Compound; Symmetry; Case; Method; Remark; Result
rock-salt BaO; Fm-3m; -0.5% biaxial strain in the (110) plane; DFT-LDA; -; "strain energy 0.460 meV/atom; ⟨σ_∥⟩ (tension positive) -0.740 GPa"
GaAlP2; No. 115; uniaxial strain ∥ [100]: +1.5%; PBEsol+D3(BJ); -; "strain energy 1.738 meV/atom; stress along the uniaxial loading direction (positive for tension) 1.877 GPa"
MgCdO2; R-3m; +2% biaxial strain in the (0001) plane, other dimensions held; PET-OMat-S (machine-learned potential); -; "strain energy 8.619 meV/atom; ⟨σ_∥⟩ (tension positive) 5.678 GPa"
Ge2SiN4; Imma; -1.5% biaxial strain in the (001) plane; GGA-PBEsol; -; "strain energy 6.158 meV/atom; ⟨σ_∥⟩ (tension positive) -7.176 GPa"
PdAu2Sn4; No. 166; +3% [0001] uniaxial strain, lateral dimensions fixed; PET-MAD-S 1.6 (machine-learned potential); -; "strain energy 8.316 meV/atom; stress along the uniaxial loading direction (positive for tension) 3.635 GPa"
Ba3PtO4; No. 139; +1% (001) biaxial strain; GGA-PBEsol; -; "strain energy 3.438 meV/atom; ⟨σ_∥⟩ (tension positive) 3.061 GPa"
LuSb2O4Cl; No. 123; +1.6% (100) biaxial strain; r²SCAN; -; "strain energy 3.058 meV/atom; ⟨σ_∥⟩ (tension positive) 1.955 GPa"
Sr2PtH4; No. 139; +2% (001) biaxial strain; optB88-vdW; -; "strain energy 3.441 meV/atom; ⟨σ_∥⟩ (tension positive) 1.814 GPa"
HgZn4STe4; No. 160; +1% [1-100] uniaxial strain, lateral dimensions fixed; Stillinger-Weber (force field); -; "strain energy 0.734 meV/atom; stress along the uniaxial loading direction (positive for tension) 0.843 GPa"
RuIn3; No. 136; +2.4% [110] uniaxial strain, lateral dimensions fixed; MACE-MPA-0 (machine-learned potential); -; "strain energy 6.268 meV/atom; stress along the uniaxial loading direction (positive for tension) 3.581 GPa"
Sn4SSe3; No. 166; uniaxial strain ∥ [1-100]: -3.6%; OFR2; -; "strain energy 6.259 meV/atom; stress along the uniaxial loading direction (positive for tension) -2.037 GPa"
Au5Sn; No. 155; uniaxial strain ∥ [0001]: +0.75%; GGA-PBEsol; doubtful: the k-mesh, or the interpolation on it, may be too coarse; "strain energy 0.364 meV/atom; stress along the uniaxial loading direction (positive for tension) 0.955 GPa"
Hf5Pt3; No. 115; +3% [001] uniaxial strain, lateral dimensions fixed; PET-MAD-S 1.6 (machine-learned potential); -; "strain energy 14.28 meV/atom; stress along the uniaxial loading direction (positive for tension) 7.952 GPa"
BeZn4S3Te2; R3m; +1% biaxial strain in the (10-10) plane; r²SCAN; -; "strain energy 1.622 meV/atom; ⟨σ_∥⟩ (tension positive) 1.169 GPa"
LuCuO2; No. 166; +1% (10-10) biaxial strain; BLYP; -; "strain energy 2.158 meV/atom; ⟨σ_∥⟩ (tension positive) 2.357 GPa"
In2Si2O7; C2/m; +1% uniaxial strain along [001]; r2SCAN+D3(BJ); -; "strain energy 0.575 meV/atom; stress along the uniaxial loading direction (positive for tension) 1.564 GPa"
HgBe3S2Se2; Pmm2; +0.8% biaxial strain in the (001) plane; LAK; -; "strain energy 0.855 meV/atom; ⟨σ_∥⟩ (tension positive) 0.935 GPa"
Zr2Ti2GeSi; No. 99; +2% biaxial strain parallel to (001), zero out-of-plane strain; PET-OMat-S (machine-learned potential); -; "strain energy 12.36 meV/atom; ⟨σ_∥⟩ (tension positive) 5.303 GPa"
CaZnOS (calcium zinc oxysulfide); No. 186; uniaxial strain ∥ [11-20]: -0.75%; r2SCAN+D3(BJ); -; "strain energy 0.324 meV/atom; stress along the uniaxial loading direction (positive for tension) -0.817 GPa"
CaCdZn2S4; Amm2; -0.75% uniaxial strain along [100]; r²SCAN; -; "strain energy 0.257 meV/atom; stress along the uniaxial loading direction (positive for tension) -0.472 GPa"
CsCl-type iron monosilicide; -; +1% (001) biaxial strain; PET-MAD-S 1.6 (machine-learned potential); -; "strain energy 2.947 meV/atom; ⟨σ_∥⟩ (tension positive) 4.484 GPa"
MnFeAl2; No. 123; +2% (100) biaxial strain; MACE-MPA-0 (machine-learned potential); -; "strain energy 4.722 meV/atom; ⟨σ_∥⟩ (tension positive) 3.053 GPa"
chalcopyrite magnesium silicon phosphide; -; uniaxial strain ∥ [100]: +2%; MS-PBEl; -; "strain energy 2.133 meV/atom; stress along the uniaxial loading direction (positive for tension) 1.661 GPa"
Al3P2As; No. 119; +3% (001) biaxial strain; GGA-PBEsol; -; "strain energy 13.38 meV/atom; ⟨σ_∥⟩ (tension positive) 3.279 GPa"
stannite Cu2ZnGeSe4; I-42m; -3.6% uniaxial strain along [100]; PET-MAD-S 1.6 (machine-learned potential); -; "strain energy 3.942 meV/atom; stress along the uniaxial loading direction (positive for tension) -1.526 GPa"
MgScNO; No. 123; uniaxial strain ∥ [001]: -1.2%; r²SCAN; -; "strain energy 1.673 meV/atom; stress along the uniaxial loading direction (positive for tension) -4.037 GPa"
Li2PbGeS4; No. 121; uniaxial strain ∥ [001]: +1.2%; DFT-LDA; -; "strain energy 0.394 meV/atom; stress along the uniaxial loading direction (positive for tension) 0.521 GPa"
ZrTiPt2Si2; No. 115; -2.4% (100) biaxial strain; GGA-PBEsol; -; "strain energy 20.08 meV/atom; ⟨σ_∥⟩ (tension positive) -7.882 GPa"
indium(III) antimonide-I; -; +1% (001) biaxial strain; GGA-PBEsol; -; "strain energy 1.122 meV/atom; ⟨σ_∥⟩ (tension positive) 0.540 GPa"
RbLiZnF6; No. 149; uniaxial strain ∥ [0001]: +1.5%; BEEF-vdW; -; "strain energy -0.001 meV/atom; stress along the uniaxial loading direction (positive for tension) 0.306 GPa"
CsLiGeF6; No. 149; +1.5% (0001) biaxial strain; r2SCAN+rVV10; -; "strain energy 1.235 meV/atom; ⟨σ_∥⟩ (tension positive) 0.788 GPa"
β-cristobalite silicon dioxide; No. 122; -0.8% (001) biaxial strain; BKS (force field); -; "strain energy 0.274 meV/atom; ⟨σ_∥⟩ (tension positive) -0.224 GPa"